Compound; Symmetry; System; Functional; Remark; Formation enthalpy [eV/atom]; expt.
Ga₈P₇N; Fm3̄m; -; PBE; -; 0.08; -
Fe2P-type Pd₂Ge; -; -; PBE; doubtful: it includes the strain energy of another functional's geometry; -0.52; -
PdAuSn₂; P3̄m1; -; PET-MAD-S 1.6 (machine-learned potential); -; -0.31; -
W₂Ta₂S₃Te₃Se₂; P3m1; -; rVV10; -; -0.50; -
Ti₃Co₄Al₅; Pm; -; SevenNet-0 (machine-learned potential); -; -0.47; -
Sc₂Hf₂Cu₃Ag; I4mm; -; PBE; doubtful: it includes the strain energy of another functional's geometry; -0.14; -
Sb2OTe2; C2/m; sheet, 1 layer; PBE+D3(BJ); -; -0.32; -
Zr₄S₅O₃; Pm; -; PBEsol; -; -2.16; -
Cu₃TaSeS₃; R3m; -; rSCAN; doubtful: it includes the strain energy of another functional's geometry; -0.71; -
GeGa2Te4; R3m; sheet, 1 layer; LDA; doubtful: it includes the strain energy of another functional's geometry; -0.13; -
GdY₂Fe₉; R3m; -; r²SCAN; doubtful: it includes the strain energy of another functional's geometry; 0.05; -
TaTi₃; Fm3̄m; -; LDA; doubtful; 0.07; -
VPtSSe3; Pm; sheet, 1 layer; LDA; doubtful: it includes the strain energy of another functional's geometry; -0.48; -
MgSiO3; C2/m; -; LDA; doubtful: it includes the strain energy of another functional's geometry; -2.86; MgSiO3 (phase not stated): formation enthalpy -370.2 kcal/mol, or -3.211 eV/atom (298 K)
C40 chromium disilicide; -; -; r²SCAN; doubtful: it includes the strain energy of another functional's geometry; -0.23; formation enthalpy -80 kJ/mol (298 K)
CoNi3GeSi3; Pm; -; PBEsol; -; -0.54; -
K₈SbP₅; Amm2; -; r2SCAN+D3(BJ); doubtful: it includes the strain energy of another functional's geometry; -0.51; -
Co₂Pd₂Ag₅Sn₃; P3m1; -; MACE-MPA-0 (machine-learned potential); -; -0.01; -
α-CsSnI3; Pm-3m; -; PET-OMat-S (machine-learned potential); -; -1.08; -
W₂MoSi₆; Fmmm; -; PBE; -; -0.39; -
WMo₃Se₆Te₂; Pm; -; optB88-vdW; -; -0.48; -
Ta₅Nb₃C₂N₂; Pm; -; LDA; doubtful: it includes the strain energy of another functional's geometry; -0.85; -
NbAs; I41md; -; rev-vdW-DF2; doubtful: it includes the strain energy of another functional's geometry; -0.69; -
Ba₂PtAuAs₂; P6̄m2; -; PBEsol; -; -0.94; -